First-principles data

At the AM05 level, cubic perovskite GeTiO3 shows an onset of strong absorption (10 per μm) of 2.745 eV, a reflectance at 589 nm of 32.84 %, a refractive index at 589 nm of 3.684, an extinction coefficient at 589 nm of 0.035, a refractive index at 193 nm of 1.443 and an extinction coefficient at 193 nm of 2.371. At the r²SCAN level, Ag2CdSiS2Se2 (C2) (+0.8% biaxial strain in the (001) plane) shows an onset of strong absorption (10 per μm) of 2.783 eV, a reflectance at 589 nm of 22.72 %, a refractive index at 589 nm of 2.809, an extinction coefficient at 589 nm of 0.174, a refractive index at 193 nm of 2.216 and an extinction coefficient at 193 nm of 1.520. At the HSE06 level, Al2GaInCu4S8 (#38) shows an onset of strong absorption (10 per μm) of 3.672 eV, a reflectance at 589 nm of 19.06 %, a refractive index at 589 nm of 2.550, an extinction coefficient at 589 nm of 0.029, a refractive index at 193 nm of 2.689 and an extinction coefficient at 193 nm of 1.651. According to r²SCAN, Ga4NPAs2 (#115) has an onset of strong absorption (10 per μm) of 1.786 eV, a reflectance at 589 nm of 31.99 %, a refractive index at 589 nm of 3.500, an extinction coefficient at 589 nm of 0.580, a refractive index at 193 nm of 1.688 and an extinction coefficient at 193 nm of 2.742. According to PBEsol, HfZrMo4O16 (C2) (-1% biaxial strain in the (001) plane) has an onset of strong absorption (10 per μm) of 3.337 eV, a reflectance at 589 nm of 19.89 %, a refractive index at 589 nm of 2.610, an extinction coefficient at 589 nm of 0.000, a refractive index at 193 nm of 2.149 and an extinction coefficient at 193 nm of 1.205. According to r²SCAN, VSc2AsO8 (#38) (+0.75% biaxial strain parallel to (001)) has an onset of strong absorption (10 per μm) of 4.080 eV, a reflectance at 589 nm of 12.61 %, a refractive index at 589 nm of 2.101, an extinction coefficient at 589 nm of 0.000, a refractive index at 193 nm of 2.147 and an extinction coefficient at 193 nm of 1.044. At the mBJ level, Sn3P4 (#215) ((111) biaxial strain, ε∥ = +1.6%, ε⊥ = 0) shows an onset of strong absorption (10 per μm) of 1.845 eV, a reflectance at 589 nm of 38.55 %, a refractive index at 589 nm of 4.078, an extinction coefficient at 589 nm of 0.871, a refractive index at 193 nm of 1.207 and an extinction coefficient at 193 nm of 2.488. At the DD-r²SCANH level, Pb2BaTe3 (#164) (+1% biaxial strain parallel to (0001)) shows an onset of strong absorption (10 per μm) of 2.342 eV, a reflectance at 589 nm of 39.26 %, a refractive index at 589 nm of 4.355, an extinction coefficient at 589 nm of 0.085, a refractive index at 193 nm of 0.899 and an extinction coefficient at 193 nm of 1.225. At the PBEsol level, SnCdSi2O7 (#5) shows an onset of strong absorption (10 per μm) of 4.676 eV, a reflectance at 589 nm of 9.569 %, a refractive index at 589 nm of 1.896, an extinction coefficient at 589 nm of 0.000, a refractive index at 193 nm of 1.995 and an extinction coefficient at 193 nm of 0.347. According to PBEsol, SrGeP2O8 (#12) (-1.2% biaxial strain parallel to (001)) has an onset of strong absorption (10 per μm) of 5.660 eV, a reflectance at 589 nm of 8.084 %, a refractive index at 589 nm of 1.795, an extinction coefficient at 589 nm of 0.000, a refractive index at 193 nm of 2.108 and an extinction coefficient at 193 nm of 0.335. At the mBJ level, ScSiIO6 (P312) shows an onset of strong absorption (10 per μm) of 2.453 eV, a reflectance at 589 nm of 25.39 %, a refractive index at 589 nm of 3.031, an extinction coefficient at 589 nm of 0.020, a refractive index at 193 nm of 2.244 and an extinction coefficient at 193 nm of 1.432. At the mBJ level, Cu2InYTe4 (#10) shows an onset of strong absorption (10 per μm) of 1.584 eV, a reflectance at 589 nm of 35.03 %, a refractive index at 589 nm of 3.528, an extinction coefficient at 589 nm of 1.104, a refractive index at 193 nm of 1.432 and an extinction coefficient at 193 nm of 1.985.